Computed values

When cubic CdCo₃N [Pm3̄m] is calculated with r²SCAN, the lowest ω_opt(Γ) (< 0 if imaginary) is 157.2 cm^-1.